DFT results

Task: estimate the r2SCAN+U result for NiTeO₃ (space group Pnma).
Answer: mean discharge potential against lithium with a lower cut-off of 1.5 V 1.97 V, gravimetric Li capacity (1.5 V lower cut-off) 915 mAh/g and ΔV/V0 after Li uptake to a lower cutoff of 1.5 V 158 %

Task: estimate the r2SCAN result for Fe₂(P₂O₇)Cl₂ (space group C2).
Answer: mean discharge potential against lithium with a lower cut-off of 1.5 V 2.71 V, gravimetric Li capacity (1.5 V lower cut-off) 545 mAh/g, ΔV/V0 after Li uptake to a lower cutoff of 1.5 V -1 % and theoretical Fe redox share of the capacity, assuming full reduction 83 %

Q: What does r2SCAN give for Ca2FeO4 (space group Cmce)?
A: The mean discharge potential against lithium with a lower cut-off of 1.5 V is 1.97 V, the gravimetric Li capacity (1.5 V lower cut-off) is 335 mAh/g, the ΔV/V0 after Li uptake to a lower cutoff of 1.5 V is 32 % and the theoretical Fe redox share of the capacity, assuming full reduction is 100 %.

Task: estimate the r2SCAN+U result for Co₃(AsO₄)₂ (space group Cmce).
Answer: mean discharge potential against lithium with a lower cut-off of 1.5 V 2.65 V, gravimetric Li capacity (1.5 V lower cut-off) 354 mAh/g, ΔV/V0 after Li uptake to a lower cutoff of 1.5 V 40 % and theoretical Co redox share of the capacity, assuming full reduction 100 %

Q: What does r2SCAN give for SnPO3Cl3 (space group P-1)?
A: The mean discharge potential against lithium with a lower cut-off of 1.5 V is 2.74 V, the gravimetric Li capacity (1.5 V lower cut-off) is 463 mAh/g, the ΔV/V0 after Li uptake to a lower cutoff of 1.5 V is -9 % and the theoretical Sn redox share of the capacity, assuming full reduction is 76 %.

Q: What does r2SCAN+U give for Mn₂HfF₁₂ (space group R3̄)?
A: The mean discharge potential against lithium with a lower cut-off of 1.5 V is 3.37 V, the gravimetric Li capacity (1.5 V lower cut-off) is 415 mAh/g and the ΔV/V0 after Li uptake to a lower cutoff of 1.5 V is 5 %.

Q: What does r2SCAN+rVV10 give for Ca₂Bi₂(PO₄)₃Cl (space group P1)?
A: The mean discharge potential against lithium with a lower cut-off of 1.5 V is 2.68 V, the gravimetric Li capacity (1.5 V lower cut-off) is 196 mAh/g, the ΔV/V0 after Li uptake to a lower cutoff of 1.5 V is 20 % and the theoretical Bi redox share of the capacity, assuming full reduction is 100 %.

Task: estimate the r2SCAN result for SnF4 (space group I4/mmm).
Answer: mean discharge potential against lithium with a lower cut-off of 1.5 V 3.06 V, gravimetric Li capacity (1.5 V lower cut-off) 551 mAh/g and ΔV/V0 after Li uptake to a lower cutoff of 1.5 V 51 %